the rock-salt TiC(001) / fcc Cu(111) junction, listed from the bottom up, matched at 3:5 surface cells, strained by up to 1.3%, each crystal's close-packed rows turned from the last one's by 14°
functional: DFT-r2SCAN
remark: an idealized interface
interlayer spacing (between the lower TiC and the upper Cu): 1.96 Å
shortest C–Cu bond length across the TiC(bottom)/Cu(top) interface: 1.94 Å
shortest Ti–Cu bond length across the TiC(bottom)/Cu(top) interface: 2.74 Å

gas-phase dissociative ionization e⁻ + SeCl(NEtMe) → Se(NEtMe)⁺ + Cl + 2 e⁻
functional: B2GP-PLYP-D3(BJ)//ωB97X-D3(BJ)
remark: not checked against measurements
thermodynamic energy threshold E_thr at 0 K: 10.00 eV

zinc–oxygen bond breaking in Zn(OH)(H₂O)₂–OZn(OH)(H₂O)₂ on reaction with HCl in water (cluster model of an oxide of indium, gallium, zinc or tin, for example IGZO or ITO), with 3 extra waters treated explicitly, 1 mol L⁻¹ preassembled etchant, metal first coordinates the incoming group
functional: LC-ωPBE-D3(BJ)/SMD//B3LYP-D4
remark: this method missed its lab check; includes the metal's uptake of water; the metal may hold too few waters; forms with a further bridge, which can be much lower, were left out
Gibbs free energy of association of the separated reactants into the reactant complex at 25 °C: -64.0 kJ/mol
TS1 Gibbs energy minus the sum of the isolated reactant Gibbs energies (Zn-Cl formation, Zn-O scission, T = 25 °C): -49.6 kJ/mol
relative Gibbs energy ΔG of the intermediate (bond uncleaved, incoming non-water group bound to the metal, 25 °C, separated reactants as zero): -89.7 kJ/mol
Gibbs energy of the second transition state relative to the separated reactants (Zn-O forms and Zn-O breaks, 25 °C): -42.2 kJ/mol
G(product complex) − G(separated reactants) at 25 °C: -72.4 kJ/mol

180° domain wall on (010) in polar orthorhombic (Pca21) ZrO₂, with the tetragonal pattern reversed and the polar layers shifted by half a cell, strained across the polar axis by -1.5% along a and 0% along b
functional: HSE06 on r2SCAN+rVV10 geometries
remark: not checked against measurements
calculated electronic band gap (of a single domain, on the supercell's k-mesh): 5.56 eV
calculated electronic band gap (with the walls, on the supercell's k-mesh): 5.39 eV
valence band edge relative to the single-domain value: 0.08 eV
conduction band edge relative to a single domain's: -0.09 eV